Simulation summary

At the PBE level, Ag2Cu2OS in Cmm2 (uniaxial strain ∥ [100]: -3%) shows a longest S bond length in the first coordination shell of 2.362 Å and a mean transverse strain ε_trans of 1.258 %.